Within HSE06, Ta2NiAl3 [P63/mmc] (at 20 GPa) is found to have a density of states within about 0.4 eV of the Fermi energy of 0.258 states/eV per atom.
Within LDA, BaCdGe2Mg [F222] is found to have a density of states within about 0.4 eV of the Fermi energy of 0.347 states/eV per atom and a highest zone-center phonon frequency of the computed cell of 246.4 1/cm.
Within r2SCAN+SOC, Ti5TaAl2C4 [P3m1] is found to have a density of states within about 0.4 eV of the Fermi energy of 0.310 states/eV per atom.
HfNb4Ta4V [P-1] was studied in r2SCAN, where its density of states within about 0.4 eV of the Fermi energy equals 1.347 states/eV per atom, its Hill shear modulus equals 46.44 GPa, its polycrystalline Young's modulus (Hill) equals 128.1 GPa, its highest zone-center phonon frequency of the computed cell equals 191.9 1/cm, its VTa2Nb2–HfTa2Nb2 mixing energy (C2/m endmembers as reference) equals 2.212 meV per atom and its Voigt-Reuss-Hill Poisson ratio ν_VRH equals 0.379.
AsGa4NP2 [Pmm2] was studied in r2SCAN, where its density of states within about 0.4 eV of the Fermi energy equals 0.020 states/eV per atom and its highest zone-center phonon frequency of the computed cell equals 556.4 1/cm.
Within r2SCAN+rVV10, HfZrAg10 [I4/mmm] is found to have a density of states within about 0.4 eV of the Fermi energy of 0.490 states/eV per atom and a ZrAg5–HfAg5 mixing energy (P4/mmm endmembers as reference) of 1.185 meV per atom.
Within LDA, Al4Ir5Mo2Ru [I4/mmm] (+1.6% uniaxial deformation along [100]) is found to have a density of states within about 0.4 eV of the Fermi energy of 0.328 states/eV per atom.
Se2Ta [R-3m] was studied in rVV10, where its density of states within about 0.4 eV of the Fermi energy equals 0.515 states/eV per atom.